First-principles data

| crystal | space group | system | theory | remark | result | measured |
|---|---|---|---|---|---|---|
| TaCoCu4 | F-43m | - | EAM (force field) | - | incompressibility 144 GPa | - |
| HgS | No. 136 | - | DFT-LDA | doubtful: it includes the strain energy of another functional's geometry | ΔE_f -0.2 eV atom⁻¹ | HgS (P3121): formation enthalpy -58.2 kJ/mol (298 K, red form) |
| Mg4Au3In | R-3m | - | r²SCAN+rVV10 | - | DOS within ~0.2 eV of E_F 0.259 states/eV per atom | - |
| AgCa2 | No. 140 | - | PET-OMAD-S (machine-learned potential) | without LO-TO splitting | highest phonon wavenumber at q = 0 (without LO–TO splitting) 179 1/cm | - |
| GaFe2Ti | No. 225 | +1.5% equibiaxial strain in (001), other strain components zero | r2SCAN meta-GGA | doubtful | ⟨d_NN⟩ 2.531 Å; shortest Ti–neighbor distance in the first coordination shell 2.531 Å; longest Ti bond length in the first coordination shell 2.531 Å | - |
| GaAlCoY | No. 36 | - | HSE06 hybrid DFT | - | ΔE_f -0.4 eV atom⁻¹ | - |
| MnCaBaO4 | No. 42 | - | DFT-LDA | - | computed band gap E_g 0.3 eV | - |
| SiGeS4 | No. 82 | under biaxial strain of -1% in the (100) plane | r2SCAN meta-GGA | - | V/N 23 Å3/atom | - |
| TlCs2Cl5 | No. 107 | +1.5% uniaxial strain parallel to [110] | r2SCAN meta-GGA | - | electron effective mass m* 0.71 m₀ | - |
| HfLa2MgO6 | No. 148 | with the lattice vectors of MgLa2GeO6 | TM | - | hole effective mass m_h* harmonically averaged over directions 1.046 m₀ | - |
| MoW6Ta | No. 123 | - | r2SCAN meta-GGA | - | V/N 16 Å3/atom | - |
| La2Pd4GaAl3 | P-4m2 | -3.6% uniaxial strain along [001], other dimensions held | DFT (PBEsol) | doubtful | strain-induced change in total energy 11.16 meV/atom | - |
| Zn4KP3 | No. 166 | - | PBEsol+D3(BJ) | - | computed minimum vertical band gap 0.482 eV | - |
| Ni4ZrSb | No. 216 | under biaxial strain of -1.2% in the (001) plane | PBEsol+DMFT | - | computed band gap E_g 0.0 eV | - |
| SiNH6F | No. 160 | - | r2SCAN meta-GGA | - | electron effective mass m* 0.61 m₀ | - |
| AlCr8 | No. 139 | +0.5% uniaxial strain parallel to [001] | PET-OMat-S (machine-learned potential) | - | strain-induced change in total energy 0.280 meV/atom; uniaxial stress (tension positive) 1.510 GPa | - |
| CdPb3Se4 | No. 166 | - | DFT (PBEsol) | - | lattice constant a 4.235 Å; c 41.33 Å; crystallographic density D_x 8.147 g/cm3; ⟨d_NN⟩ 2.966 Å | - |
| Pt2TiZrSi2 | No. 115 | - | rSCAN | - | electron effective mass m* 0.54 m₀ | - |
| Ni2Pt2CoRu3 | No. 47 | - | r2SCAN meta-GGA | doubtful: it includes the strain energy of another functional's geometry | ΔE_f 0.1 eV atom⁻¹ | - |
| NiSe2 | Pa-3 | - | HSE06 hybrid DFT | - | computed band gap E_g 0.0 eV | - |
| Zr3HfCa4S12 | No. 6 | - | MACE-MPA-0 (machine-learned potential) | - | ΔE_f -1.7 eV atom⁻¹ | - |
| CsKZn2As2 | P-3m1 | - | DFT (PBEsol) | - | lowest zone-center optical phonon frequency (negative if imaginary) 41.87 1/cm | - |
| CuRuMg2 | No. 123 | under biaxial strain of +3% in the (110) plane | r²SCAN-L | - | V/N 15 Å3/atom | - |
| Ga3Al2P2Sb3 | I-4m2 | - | rMS-RPBEl | doubtful: it includes the strain energy of another functional's geometry | ΔE_f -0.2 eV atom⁻¹ | - |